Computed values

GW (G₀W₀@PBE) gives 3C-silicon carbide (biaxially strained by +3% in the (111) plane, cell otherwise fixed) a theoretical band gap of 2.07 eV. Measurements on unstrained SiC (3C, F-43m) find a band gap of 2.2 eV (bulk).